monoclinic LaGdTi2O7 (lanthanum gadolinium titanium oxide) in P2_1, temperature: 300; r²SCAN+U; r2SCAN+U BTE 4ph share of heat-carrying phonon scattering at T = 300 K: 6.1 %; mean free path at which the normalized cumulative κph reaches 0.5 at 300 K in r²SCAN+U BTE calculations: 45.1 nm
cubic Laves phase YCo2 in Fd-3m; r²SCAN; total magnetic moment per atom: 0.67 μB per atom [experiment: YCo2 (amorphous): saturation moment per atom 1.07 μB (per Co atom, extrapolated to 0 K)]
KNaHCl in R3m; r²SCAN; enthalpy of formation: -1.18 eV atom⁻¹
Sc4Hf3O12 in P-1; r²SCAN; shear modulus μ: 82 GPa; Young's modulus (Y): 217 GPa
trigonal Br2 Sb1 Sc2 in P-3m1; r²SCAN; calculated bandgap energy: 0.00 eV
orthorhombic Ca3YO4 (calcium yttrium oxide) in Cmmm, (110) facet; r²SCAN; surface energy γ: 0.93 J/m2
cubic Cs4Rb4Au7Br (cesium rubidium gold bromide) in P-43m; r²SCAN; total magnetic moment per atom: 0.00 μB per atom
tetragonal B1 Be1 Ga1 O4(110) surface in I-4; r²SCAN; valence band maximum below the vacuum level: 7.85 eV